- I4MnPb [R-3m], +0.5% isotropic strain within the (0001) plane: DFT-LDA magnetization M 0.83 μ_B/atom
- MoO8V3 [C2/m]: DFT (PBEsol) magnetization M 0.31 μ_B/atom